Calculated properties

Within transition-state theory on rev-vdW-DF2//r2SCAN+rVV10 (no better than guessing on published processes), the initial uptake of trichloro(cyclopentadienyl)hafnium with no inhibitor on bare cubic TaN(100), distorted versus amorphous SiO2 with 4.1 OH per nm² (partial pressure of the precursor: 10 Pa) (remark: this method missed its lab check on sticking probabilities; first steps on ideal surfaces, not a film's selectivity; one patch of a glass that a learned potential made; the slab has a lower form; this approach missed its lab check on selectivity; uptake on SiO2 may be too low; uptake on TaN(100) may be too high) is found to have a log10 of the uptake rate on TaN(100) over that on SiO2 (150 °C) of 2.3, a log10 of the uptake rate on TaN(100) over that on SiO2 (250 °C) of 3.1 and a log10 of the uptake rate on TaN(100) over that on SiO2 (350 °C) of 3.6.